Computed values

At the HSE06-D3(BJ)//r²SCAN+rVV10 level, the reaction H* + H* → H2(g) (recombinative desorption) at neighbouring atoms of two dimers in one row (Si-H and Si-H) on otherwise clean Si(001)-2×1 with an in-plane strain of −3.0% (2.22 nm² simulation cell) (remark: r2SCAN+rVV10 missed its lab check on barriers; a state with two lone dangling bonds may have a lower, spin-polarized form) shows an activation barrier of 1.96 eV and a reverse activation barrier measured from the adsorbed final state of 0.35 eV. At the RPBE//r²SCAN+rVV10 level, the etch step (*O)SiF3 + FNO(g) → *ONO + SiF4(g) (FNO breaking the last Si-O back bond; once the site has reacted with 1 HF) on low-quartz SiO2 (0001) surface capped with F at 9.7 atoms per nm² (lateral cell size: 1.44 nm²) (remark: r2SCAN+rVV10 missed its lab check on barriers; a lower path may exist) shows a barrier height ΔE‡ above the adsorbed pre-reaction complex of 1.76 eV, a transition-state energy relative to the separated reactants of 1.85 eV, an E(TS) − E(adsorbed products) of 1.74 eV and a maximum energy increase from any state to any later state along the reaction path, counting desorption of 1.85 eV.